Simulation summary

Crystal & Space group & Theory & Average distance from the Br site to its 2 nearest neighbors [Å] \\
\hline
monoclinic ordered In₀.₅Ga₀.₅Br₃ & C2 & r2SCAN+D3(BJ) & 2.616 \\